Simulation summary

## Sr4CuO5 [C2/m]
r2SCAN results
calculated density: 4.68 g/cm³
decomposition energy (negative if stable): 165 meV atom⁻¹
cohesive energy per atom: 4.94 eV per atom

## GaBAs2 [I-42d]
r²SCANh results
heat of formation: -0.19 eV per atom

## lanthanum aluminum silicide (LaAlSi) [I4_1md]
r2SCAN results
net magnetic moment μ: 0.00 μB/atom

## GaAsSe [Pm]
r2SCAN results
heat of formation: -0.46 eV per atom